{"formula": "lanthanum sulfide (La5S8)", "sg": "I-4", "xc": "r²SCAN+rVV10", "density of electronic states at εF [per eV per atom]": 0.57}
{"formula": "intermetallic LaY2In2", "sg": "Cmcm", "xc": "DFT-r2SCAN", "ΔHf [eV per atom]": -0.5}
{"formula": "NaAlSi3O8", "sg": "Pc", "xc": "DFT-r2SCAN", "conduction-band effective mass along the bc-plane normal [mₑ]": 0.50, "me*[001] [mₑ]": 0.51, "me* along b [mₑ]": 0.52}
{"formula": "Cs3SbF8", "sg": "P63mc", "xc": "DFT-r2SCAN", "conduction-band effective mass parallel to the ab plane [mₑ]": 1.2, "me*[001] [mₑ]": 1.3}
{"formula": "copper nickel tin oxide (Cu2NiSnO4)", "sg": "P2/m", "xc": "r²SCAN+U", "K/μ": 2.94, "longitudinal elastic wave velocity (vl) [km s⁻¹]": 5.84, "S-wave velocity VS [km s⁻¹]": 2.83, "average acoustic velocity [km s⁻¹]": 3.18, "Debye temperature (ΘD) [K]": 411, "minimum lattice thermal conductivity κ_min [W/m-K]": 1.2}
{"formula": "Li2Ti2CoIrSi2", "sg": "P-4m2", "xc": "r²SCAN shifted to the HSE06 gap", "calculated absorption onset relative to the band gap [eV]": 0.28, "direct absorption edge (α = 10 μm⁻¹) [eV]": 2.22, "α_dir(589 nm) [per μm]": 3.9, "η_max of an ideal 0.5 μm thick solar cell (direct transitions only) [%]": 18.6}
{"formula": "intermetallic AuGa", "sg": "Pnma", "xc": "DFT-r2SCAN", "⟨q_Bader⟩(Au) [e]": -0.66, "⟨q_Bader⟩(Ga) [e]": 0.66}
{"formula": "C2H8N8O6", "sg": "P-1", "xc": "r²SCAN+rVV10", "occupation n_2p per N atom": 2.9, "centroid of the occupied N 2p PDOS (E_VBM = 0) [eV]": -6.06}